First-principles data

Ta3N5 (space group Cmcm), Li on Ta's site, on the 4c site with 6 N neighbours at a mean 2.08 Å by G₀W₀@r2SCAN + r2SCAN relaxation energies (remark: a charge may not be stable; not converged with the cell's size; not checked against measurements) -> E(2+/+) - E<sub>VBM</sub> 0.85 eV
orthorhombic Si<sub>2</sub>CN<sub>4</sub> (space group Aea2, orthorhombic), Ti replacing C (TiC) by G₀W₀@r2SCAN + r2SCAN relaxation energies (remark: less sure for a partly filled d or f shell; the carriers may be the host's own; a charge may not be stable; the host's gap may be too narrow; not converged with the cell's size; not checked against measurements) -> E(0/−) - E<sub>VBM</sub> 4.92 eV, E(−/2−) - E<sub>VBM</sub> 5.09 eV
cubic ordered In<sub>0.25</sub>Al<sub>0.75</sub>P (space group P-43m, cubic), H replacing P (HP), alloy with ordered site occupancies by G₀W₀@r2SCAN + r2SCAN relaxation energies (remark: the host's gap may be too narrow; not converged with the cell's size; not checked against measurements) -> E(2+/0) - E<sub>VBM</sub> 1.08 eV, E(0/−) - E<sub>VBM</sub> 2.35 eV
rhombohedral BaTiO<sub>3</sub>, Ta replacing Ti (TaTi) by DD-RSH-CAM (remark: spin-orbit coupling matters here, and is left out; less sure for a partly filled d or f shell; this method missed its lab check) -> E(+/0) - E<sub>VBM</sub> 3.73 eV, E<sub>CBM</sub> - E(+/0) 1.46 eV
baddeleyite (ZrO<sub>2</sub>), Cd replacing Zr (CdZr), spin state with total moment 1 μB for defect charge +1 and 0 μB for defect charge 0 by DD-r2SCAN (remark: the same atoms are lower as another defect; the host itself traps this carrier about as well) -> E(+/0) - E<sub>VBM</sub> 1.08 eV, E<sub>CBM</sub> - E(+/0) 4.93 eV
cubic ordered Ga<sub>0.25</sub>Al<sub>0.75</sub>P (space group P-43m, cubic), Li interstitial (Li<sub>i</sub>), alloy with ordered site occupancies by r2SCAN with HSE06 band edges + a hydrogenic model with r2SCAN's band mass (remark: a lower state may be missing) -> E(+/0) - E<sub>VBM</sub> 2.16 eV, E<sub>CBM</sub> - E(+/0) 0.15 eV
rhombohedral YOF, As replacing O (AsO) by DD-RSH-CAM (remark: the host's gap may be too wide; this method missed its lab check) -> E(5+/3+) - E<sub>VBM</sub> 4.02 eV, E<sub>CBM</sub> - E(5+/3+) 4.51 eV, E(3+/+) - E<sub>VBM</sub> 4.32 eV, E<sub>CBM</sub> - E(3+/+) 4.21 eV
monoclinic HfO2 (space group P21/c), Al on Hf's site next to Al on Hf's site, net spin 0 μB at charge 0 and 1 μB at charge -1, in a metastable form at charge -1 by HSE06 (remark: one charge is never the lowest (negative U)) -> E(0/−) - E<sub>VBM</sub> 2.41 eV, E<sub>CBM</sub> - E(0/−) 3.31 eV